First-principles data

| Crystal | Symmetry | Case | Theory | Remark | Result |
|---|---|---|---|---|---|
| orthorhombic Co2ZrHf3 | Pmc21 | (110) slab, 7.6-Å-thick slab | r2SCAN meta-GGA | - | density of electronic states g(E) within roughly 0.2 eV on either side of the Fermi level 0.800 states/eV per atom |
| RhNi2Te6 | P-31m | (11-20) surface, 6.7 Å film | HSE06 hybrid DFT | - | density of electronic states g(E) within roughly 0.2 eV on either side of the Fermi level 0.438 states/eV per atom |
| monoclinic IrK2Cl2Br4 | C2/m | (001) slab, 17.5-Å-thick slab | TASK | - | density of electronic states g(E) within roughly 0.2 eV on either side of the Fermi level 0.576 states/eV per atom; spin polarization near EF -97.14 %; largest local spin magnetic moment μ_spin 0.674 μ_B |
| tetragonal Ag5Au | P4/mmm | (110) slab, 8.1-Å-thick slab | HSE06 hybrid DFT | doubtful | density of electronic states g(E) within roughly 0.2 eV on either side of the Fermi level 0.268 states/eV per atom |
| monoclinic SnPt2SrAs | P21/m | (010) slab, 6.7-Å-thick slab | HSE06 hybrid DFT | - | density of electronic states g(E) within roughly 0.2 eV on either side of the Fermi level 0.389 states/eV per atom |
| hexagonal PtCaP | P-6m2 | (11-20) slab, 16.1-Å-thick slab | v2-sregTM | - | density of electronic states g(E) within roughly 0.2 eV on either side of the Fermi level 0.496 states/eV per atom |
| hexagonal GaAuSc | P63/mmc | - | r2SCAN meta-GGA | - | density of electronic states g(E) within roughly 0.2 eV on either side of the Fermi level 0.509 states/eV per atom |
| tetragonal Al3V5 | I-4m2 | (100) slab, 9.2-Å-thick slab | WC | - | density of electronic states g(E) within roughly 0.2 eV on either side of the Fermi level 0.943 states/eV per atom |
| orthorhombic Bi2Ti | Fddd | (010) slab, 5.1-Å-thick slab | DFT-LDA | - | density of electronic states g(E) within roughly 0.2 eV on either side of the Fermi level 0.976 states/eV per atom |
| trigonal AlAg5 | P-3m1 | (11-20) slab, 8.7-Å-thick slab | HSE06 hybrid DFT | doubtful | density of electronic states g(E) within roughly 0.2 eV on either side of the Fermi level 0.332 states/eV per atom |
| hexagonal AuSrAs | P-6m2 | - | GGA-PBEsol | - | density of electronic states g(E) within roughly 0.2 eV on either side of the Fermi level 0.254 states/eV per atom; avg. Fermi velocity vF 3.869 10⁵ m/s |
| orthorhombic TiHfGe4 | Amm2 | - | GGA-PBEsol | - | density of electronic states g(E) within roughly 0.2 eV on either side of the Fermi level 0.326 states/eV per atom |
| AgAu2SrGe | - | slab model of the (010) surface, t_film ≈ 9 Å, surface ∥ parent {100}_tet | SOGGA | - | density of electronic states g(E) within roughly 0.2 eV on either side of the Fermi level 0.432 states/eV per atom |
| Zr6FeCo5 | Cmmm | (010) surface, 13.3 Å film | GGA-PBEsol | - | density of electronic states g(E) within roughly 0.2 eV on either side of the Fermi level 0.870 states/eV per atom; spin polarization near EF 12.58 %; largest local spin magnetic moment μ_spin 0.824 μ_B |
| monoclinic Zn6PdSc2 | C2/m | (100) slab, 9.0-Å-thick slab | GGA-PBEsol | - | density of electronic states g(E) within roughly 0.2 eV on either side of the Fermi level 0.615 states/eV per atom |
| ZrScSe | - | slab model of the (101) surface, about 10 Å thick, orientation given in the ordered crystal's axes, with yttrium in place of the outermost scandium | MS-B86bl | - | density of electronic states g(E) within roughly 0.2 eV on either side of the Fermi level 0.853 states/eV per atom |